First-principles data

crystal	space group	method	atomic volume [Å³/atom]
LiNaSc2Te4	P3m1	r2SCAN+rVV10	27.1